Computed values

a regular Si-Si bond with added NH near the interface of SiO2 on Si(001) (model 2), 1.9 Å into the Si from interface 1
functional: HISS
remark: one site in one model; shallow levels aren't counted; a lower structure may be missing
single stable charge state over the full range of EF in the Si gap: 0.00 e

oxygen vacancy near the HfO₂/Si(001) interface, defect 3.8 Å deep in amorphous HfO₂ from its interface (no. 1) with the top surface of (001)-oriented Si, at a site bound to 4 Hf
functional: TASK
remark: one site in one model; shallow levels aren't counted; a lower structure may be missing
single stable charge state over the full range of EF in the Si gap: 2 e

interstitial O near the interface of Si4O5N2 on Si(001), 8.1 Å into the Si from interface 1, bonded to 2 Si at charge 0
functional: HSE06
remark: one site in one model; shallow levels aren't counted
single stable charge state over the full range of EF in the Si gap: 0.00 e

V_O near an interface of HfO₂/SiO₂/Si(110), 4.8 Å from interface 2 (first SiO₂/HfO₂ interface), on the a-HfO₂ side, 3 Hf in the site's coordination shell
functional: r²SCAN
remark: one site in one model; shallow levels aren't counted; a lower structure may be missing
single stable charge state over the full range of EF in the Si gap: 2 e